First-principles data

Calculations on Pt8Pd2ZnHg [I4/mmm, no. 139] (lattice fixed to that of Pt8Ni2ZnHg) with r²SCAN yield a minimum optical phonon frequency ω_min at the Γ point (imaginary modes negative) of 52.39 1/cm.
Calculations on KTlO2 [R3m] with r²SCAN yield a minimum optical phonon frequency ω_min at the Γ point (imaginary modes negative) of 93.25 1/cm, a lattice thermal conductivity (κ_xx + κ_yy + κ_zz)/3 at 300 K of 5.502 W m-1 K-1, a phonon thermal conductivity κ_ph in the plane normal to c at 300 K of 6.444 W m-1 K-1, a c-axis lattice thermal conductivity at 300 K of 3.618 W m-1 K-1 and a mean phonon thermal conductivity κ_ph at 300 K, excluding phonon-isotope scattering of 5.518 W m-1 K-1.
Calculations on VNi2Si2 [P4/mbm, no. 127] with GGA-PBEsol yield a minimum optical phonon frequency ω_min at the Γ point (imaginary modes negative) of 97.51 1/cm, a phonon contribution to the basal-plane electrical resistivity at 300 K of 56.16 micro-ohm cm, a phonon-induced electrical resistivity in the c direction at 300 K of 27.22 micro-ohm cm, an electron-phonon coupling constant λ of 0.490 and a conduction-electron mean free path at 300 K of 4.083 nm.
With GGA-PBEsol, we obtain for LaAlPAs [R3m, no. 160] (lattice fixed to that of TlAlPAs) a minimum optical phonon frequency ω_min at the Γ point (imaginary modes negative) of -57.60 1/cm.
Calculations on chalcopyrite CdSnAs2 (-0.8% equibiaxial strain in (110)) with GGA-PBEsol yield a minimum optical phonon frequency ω_min at the Γ point (imaginary modes negative) of 38.48 1/cm.
Calculations on ZrV5Ga2N2 [Amm2] with PET-MAD-S 1.6 (machine-learned potential) yield a minimum optical phonon frequency ω_min at the Γ point (imaginary modes negative) of 93.66 1/cm.
With Stillinger-Weber (force field), we obtain for Cd2Hg2STe3 [Pmm2] a minimum optical phonon frequency ω_min at the Γ point (imaginary modes negative) of 41.30 1/cm.
With r²SCAN, we obtain for KSc2NbO6 [C2/m, no. 12] a minimum optical phonon frequency ω_min at the Γ point (imaginary modes negative) of -115.8 1/cm, an orientationally averaged electronic relative permittivity ε_r,∞ of 4.271 and a long-wavelength index of refraction (isotropic average) of 2.067.